Calculated properties

Calculations on orthorhombic Ag3In4 (Amm2) with PET-OMat-S (machine-learned potential) yield a bulk elastic modulus of 47 GPa.